Calculated properties

Within r2SCAN, LiVSe2 (space group R3m, no. 160) is found to have a formation energy from the elements of -1.04 eV/atom.
MnTaSe3 (space group P21/m, no. 11) (under 4 GPa) was studied in LDA, where its net magnetization equals 0.00 μB per atom.
Within PET-OMat-S (machine-learned potential), Hf2MnOs3 (space group R-3m, no. 166) is found to have an average volume per atom of 16.3 A^3/atom.
Ga4N2AsSb (space group P-4m2, no. 115) was studied in PBEsol, where its formation energy from the elements equals -0.02 eV/atom.
C4H16Cl4FeN2 (space group P21/c) (at 1 GPa) was studied in r2SCAN+rVV10, where its net magnetization equals 0.15 μB per atom.
Pb2Sn2HgS5 (space group Cm) (Cm order with 62% unlike pairs) was studied in PBEsol, where its E_rel (reference: Cm ordering, 14% unlike pairs) equals 0.008 meV per atom.
Within WC, TiVN2 (space group C2/m, no. 12) (+1.5% [001] uniaxial strain) is found to have an electronic density of states near the Fermi level (within about 0.2 eV) of 0.371 states/eV per atom, a strain energy per atom of 2.547 meV per atom and a uniaxial stress (tension positive) of 6.075 GPa.
Within HSE03, GeN (space group Pnnm, no. 58) is found to have an average volume per atom of 14.7 A^3/atom.